First-principles data

Formula & Theory & Remark & C–N distance in the transition state, breaking bond [Å] & Magnitude of the TS imaginary frequency with the slab atoms held fixed [cm^-1] & Bader charge on the adsorbate in the transition state (net) [e] & ZPE difference between transition state and initial state [eV] \\
\hline
the reaction CHNH2* → NH2* + CH* on Si/Ti-terminated Ti5Si3(0001) & rev-vdW-DF2 & the program warned about an electronic state & 2.05 & 395 & -1.22 & -0.12 \\